Calculated properties

According to harmonic transition-state theory on r2SCAN+rVV10//rev-vdW-DF2, the reaction CH3NC* → CH3N* + C* on Sc/Si-terminated ScSi(010) (axes c < a < b) (remark: the same calculation in rev-vdW-DF2 missed its lab check on barriers) has a log10 of the forward rate constant in s⁻¹ (200 °C) of -0.2, a log10 of the forward rate constant in s⁻¹ (300 °C) of 2.1, a log10 of the forward rate constant in s⁻¹ (400 °C) of 3.6 and a log10 of the backward rate constant in s⁻¹ (300 °C, per site at unit coverages) of 7.2.
According to PBEsol, a single adsorbed aluminum atom on (111)-oriented platinum strained 3% in biaxial tension (remark: not checked against measurements) has a hopping diffusion barrier in the easiest direction of 0.275 eV and a barrier for exchange with a surface atom of 0.708 eV.
At the r2SCAN on r2SCAN+rVV10 geometries level, a free-standing Hf0.5Zr0.5O2 slab (parent phase: antipolar orthorhombic Pbca, orientation: (010), cation layers: 6) (indexed on a 10.0 × 5.2 × 5.1 Å cell, Hf and Zr in alternate planes, with 5 H2O taken up on each face per 51 Å² cell) (remark: the same calculation in r2SCAN+rVV10 missed its lab check; the bare film is only metastable) shows an energy change from the bare film (per H2O taken up, negative if favorable) of -1.338 eV.
At the r2SCAN on HSE06 geometries level, a Hf dopant on a Si site complexed with a Si-on-N antisite in beta-N4Si3 [P63/m] (charge -2, spin 1/2, on the N site with 3 Si at a mean 1.74 Å, about C1 symmetry, nucleus: Hf with 4 N at 2.07 to 2.93 Å, part of the defect, 2.78 Å from the atom with the most spin) (remark: the isotropic part lacks core polarization) shows an isotropic ¹⁷⁷Hf hyperfine coupling a of 67.9 MHz and an axial ¹⁷⁷Hf hyperfine coupling b (A∥ = a + 2b) of 7.93 MHz.
According to transition-state theory on RPBE with r2SCAN+rVV10's prefactor, a stepped Al(100) surface with a single Mg adatom at a close-packed step (remark: the same calculation in r2SCAN+rVV10 missed its lab check on barriers) has a rate per path of hopping on the terrace (25 °C) of 1.8e+06 s⁻¹, a rate per path of hopping on the terrace (100 °C) of 3.8e+07 s⁻¹, a rate per path of hopping on the terrace (250 °C) of 1.3e+09 s⁻¹ and a rate per path of hopping on the terrace (400 °C) of 8.7e+09 s⁻¹.
According to r2SCAN ΔSCF on r2SCAN+rVV10 geometries, a surface Cu atom (bonded to 7 Cu, and to O of the adsorbate; 0.1 Å above the adsorbate-free surface's top heavy atom; one of 2 alike) beside the adsorbed product of the step H2O → OH* + H* (H2O dissociates at a bond to H) on bare Cu(110) (coverage 0.93 per nm²) (remark: the product may have lower forms) has a core-level Cu 2p3/2 binding energy (from the Fermi level, calibrated to one measured line) of 932.18 eV, a core-level Cu 2p3/2 binding-energy shift (relative to the substrate's own line) of -0.62 eV, an initial-state part of the Cu 2p3/2 shift (relative to the substrate's own line) of -0.60 eV and a final-state (screening) part of the Cu 2p3/2 shift (relative to the substrate's own line) of -0.02 eV.
At the harmonic transition-state theory on optB88-vdW//rev-vdW-DF2 level, the reaction Ru(cymene)(tmm)* → Ru(CH2C(CH)CH2)(cymene)* + H* on Ru(0001) precovered with 7.5 CO per nm² (1.59 nm² cell, cymene: p-cymene, tmm: trimethylenemethane) (remark: the same calculation in rev-vdW-DF2 missed its lab check on clean surfaces' barriers; a lower path may have been missed; may be too fast, as any rise to the separated fragments isn't counted) shows a log10 of the forward rate constant in s⁻¹ (200 °C) of 9.9, a log10 of the forward rate constant in s⁻¹ (300 °C) of 10.4 and a log10 of the forward rate constant in s⁻¹ (400 °C) of 10.8.
At the rev-vdW-DF2//r2SCAN+rVV10 level, the etch step (*Si)(*SiH)2SiH + H2O2(g) → (*SiH)2SiH(OH) + *Si(OH) (H2O2 breaking the Si-Si back bond) on H/Si(110) at a coverage of one H on every top-layer Si atom (1.25 nm² cell) (remark: not checked against measurements) shows a reaction energy (from the separated reactants to the product) of -4.16 eV.
According to optB88-vdW//rev-vdW-DF2, *CHOH → *HCO + *H on NiAl(100) (Al-terminated) (remark: the same calculation in rev-vdW-DF2 missed its lab check) has an activation barrier from the adsorbed reactant of 0.44 eV.
At the PBEsol level, an ordered alloy with Ag substituting for 1 of 16 Mo atoms in Mo [Im-3m] (neutral Mo15Ag cell of symmetry Pm-3m, in tension along [100], other stresses relaxed) shows a true tensile stress (at 12.5% tensile strain) of 21.6 GPa and a true tensile stress (at 15% tensile strain) of 20.0 GPa.
According to LAK on r2SCAN geometries, an O atom (bonded to 1 In and 2 Ga; 2.64 Å from the defect) at an O vacancy with one H 3.2 Å away (charge -1; as H on metal; the missing O was bonded to 3 Ga; the metals nearest to the vacant site are Ga at 1.6 Å, In at 1.8 Å, Ga at 2.1 Å, Ga at 3.1 Å and Ga at 3.4 Å) in amorphous oxide of In and Ga in the atomic ratio 1:5 (remark: such values missed their lab check; a learned potential made the glass; metals trap two of the electrons, and in HSE06 such forms are almost never as stable as charge +1; the sign means little, as η is near 1) has a quadrupole coupling C_Q of ¹⁷O of -5.08 MHz.
At the r2SCAN+rVV10 level, the etch step (*NH)Si(CH3)3 + HF(g) → *NH2 + SiF(CH3)3(g) (HF breaking the last Si-N back bond) on α-cristobalite SiO2(101) at a single-silanol coverage of 4.9 groups/nm² (1.63 nm² cell) (remark: the saddle covers only a later part of the step) shows a Si-F distance at the transition state (a bond that the reaction forms) of 1.77 Å, a N-H distance at the transition state (a bond that the reaction forms) of 1.02 Å, a F-H distance at the transition state (a bond that the reaction breaks) of 2.40 Å and a Si-N distance at the transition state (a bond that the reaction breaks) of 2.25 Å.
According to r2SCAN, an In atom (with a share of the trapped electrons; neighbours O at 2.19, 2.22, 2.26 and 2.27 Å; nearest metal In at 2.85 Å; 2.15 Å from the defect) at an O vacancy (charge 0; the missing O was bonded to 3 In and 1 Zn; nearest metals In at 2.0 Å, In at 2.1 Å, In at 2.5 Å, Zn at 2.8 Å and In at 3.0 Å) in amorphous oxide of In and Zn in the atomic ratio 2:1 (remark: a learned potential made the glass; it may ionize in a larger cell) has a gain of s electrons in the atom's sphere (relative to the same atom without the defect) of 0.13.
According to PBEsol on HSE06 geometries, a N dopant on an O site complexed with a N dopant on an O site in theta-Al2O3 [C2/m] (charge +1, spin 1/2, on the O site with 3 Al at a mean 1.79 Å and the O site with 3 Al at a mean 1.79 Å, about C2h symmetry, nucleus: Al with 5 O at 1.85 to 2.00 Å and 1 N at 2.04 Å, 2.04 Å from the atom with the most spin, mean of 2 alike) (remark: this charge is never the stable one; the isotropic part lacks core polarization) has an isotropic ²⁷Al hyperfine coupling a of -10.9 MHz and an axial ²⁷Al hyperfine coupling b (A∥ = a + 2b) of 0.47 MHz.
At the ωB97M-V//ωB97X-D3(BJ) level, the gas-phase dissociation TiEt4⁻ → TiEt3⁻ (rearranged) + C2H5 (remark: not checked against measurements; a ground state's spin is unsure) shows a dissociation energy at 0 K of 2.81 eV.
At the harmonic transition-state theory on r2SCAN+rVV10//rev-vdW-DF2 level, the breakup of surface-bound Ir(CH2CHCH2)(CO)3 into adsorbed Ir(CH2CHCH2)(CO)2 and CO fragments on the (211) face of iridium already carrying 2.2 CH2CHCH2 per square nanometer (1.82 nm² cell) (remark: the same calculation in rev-vdW-DF2 missed its lab check on clean surfaces' barriers; it may split as it lands; may be too fast, as any rise to the separated fragments isn't counted) shows a log10 of the forward rate constant in s⁻¹ (200 °C) of 10.2, a log10 of the forward rate constant in s⁻¹ (300 °C) of 10.4 and a log10 of the forward rate constant in s⁻¹ (400 °C) of 10.6.